{"formula": "a Zn vacancy with added H near the interface of amorphous Al2O3 on ZnO(11-20)", "case": "2.3 Å into the ZnO from interface 1", "xc": "r²SCAN", "remark": "one site in one model; shallow levels aren't counted", "stable defect charge at E_F − E_V = 0, with E_V that of ZnO [e]": 0.00, "equilibrium charge state with E_F at the conduction band edge of ZnO [e]": -1}